DFT results

Calculations on a gallium-site vacancy in gamma-gallium selenide (at (0, 0, 0.1), Wyckoff 3a) with HSE06 (remark: further charges may be stable) yield an emission width at 300 K (hole capture at charge -2) of 0.36 eV.